compound; space group; system; functional; thermopower at 600 K for a doping level of 1e+18 cm⁻³ [uV/K]; thermopower at 600 K for a doping level of 1e+19 cm⁻³ [uV/K]; thermopower at 600 K for a doping level of 1e+20 cm⁻³ [uV/K]; thermopower at 600 K for a doping level of 1e+21 cm⁻³ [uV/K]
Sn2SeS3; Pm; holes; HSE06+SOC; 648; 450; 256; 98